Calculated properties

VSnO4 (space group I41md), (100) surface, 9.8 Å film by HSE06 => magnetic moment 0.17 μB per atom
MoGa2SbO8 (space group Cmmm) by HSE06 (remark: not the ground state) => magnetic moment 0.08 μB per atom
NiTa2F12 (space group P-1), sheet, 1 layer by LDA+U => magnetic moment 0.13 μB per atom
Cu3GeO4, (010) slab, thickness t ≈ 11 Å (ordered-cell indices), S substitution at the outermost O sites by PBEsol => magnetic moment 0.05 μB per atom
CrRh2 (space group P-62m, No. 189), (10-10) facet, 6.1 Å thick by r2SCAN (remark: doubtful) => magnetic moment 0.70 μB per atom
AgAuO16P4Rh2 (space group C2/m, No. 12) by HSE06 => magnetic moment 0.00 μB per atom
AlCoIrMn (space group F-43m, No. 216) by PBEsol+SOC => magnetic moment 1.00 μB per atom
Mg3RhSc4 (space group P4/mmm, No. 123) by PBEsol (remark: doubtful) => magnetic moment 0.02 μB per atom
Fe4Ni5Pd4 (space group I4/m, No. 87), (100) facet, 14.0 Å thick by PBEsol => magnetic moment 1.28 μB per atom
Fe5Al6 (space group Immm), (001) surface, 17.7 Å film by PBEsol => magnetic moment 0.44 μB per atom
AsFe3 (space group Pm-3m, No. 221), (111) facet, 8.3 Å thick by r²SCAN+rVV10 => magnetic moment 2.15 μB per atom
CoEuGe3 (space group I4mm, No. 107) by r2SCAN => magnetic moment 1.33 μB per atom
CrHf2N3 (space group I4/mmm, No. 139), (001) facet, 13.1 Å thick by r2SCAN => magnetic moment 0.48 μB per atom
CrPt (space group P4/mmm, No. 123), (101) facet, 10.8 Å thick by PBEsol (remark: not the ground state; doubtful) => magnetic moment 0.32 μB per atom
RuCo2Al (space group Fm-3m) by PBEsol+SOC => magnetic moment 1.00 μB per atom
CrKTe2 (space group R-3m, No. 166) by PBEsol => magnetic moment 0.75 μB per atom
Pd3Ti4V (space group P4/mmm, No. 123), (110) facet, 10.2 Å thick by PBEsol => magnetic moment 0.21 μB per atom
Mn2CoIrNi5 (space group Cm) by LAK => magnetic moment 1.55 μB per atom
K2NiO2, (110) film, about 11 Å thick, with Fe for the outermost Ni by PBEsol+SOC => magnetic moment 0.60 μB per atom
U2RuC2 (space group I4/mmm), (001) surface, 6.2 Å film by r2SCAN (remark: doubtful) => magnetic moment 0.42 μB per atom
Cl2Cs2F4Rh (space group I4/mmm, No. 139), (100) facet, 3.5 Å thick by PBEsol => magnetic moment 0.11 μB per atom
bcc elemental iron (space group Im-3m, No. 229), (110) facet, 5.9 Å thick by PBEsol+SOC => magnetic moment 2.52 μB per atom
LaCo4Si (space group Cmmm) by r2SCAN => magnetic moment 0.71 μB per atom
CoSi2TiZr (space group F222, No. 22) by LDA => magnetic moment 0.14 μB per atom
Co3Pd3Ni (space group R3m) by r2SCAN => magnetic moment 1.11 μB per atom
As2Zr3, (001) slab, ≈10 Å thick, Zr → Ti substitution at the outermost Zr sites by PBEsol => magnetic moment 0.06 μB per atom
MnP4Ru (space group P2/m, No. 10) by v2-sregTM => magnetic moment 0.17 μB per atom
Co2Pt, (110) film, about 7 Å thick ({100} on the underlying cubic axes), with Rh for the outermost Co by BEEF-vdW => magnetic moment 0.97 μB per atom
FeO6RuSr (space group P312, No. 149), (11-20) facet, 5.0 Å thick by HSE06 => magnetic moment 0.44 μB per atom
BiMnSe3 (space group P21/m, No. 11), (010) facet, 12.7 Å thick by LDA => magnetic moment 0.59 μB per atom
NiPd5 (space group P4/mmm, No. 123), (101) facet, 7.9 Å thick by HISS => magnetic moment 0.55 μB per atom
CrI6LiRb2, (10-10) slab, thickness t ≈ 14 Å (ordered-cell indices), Cl substitution at the outermost I sites by HSE06 => magnetic moment 0.30 μB per atom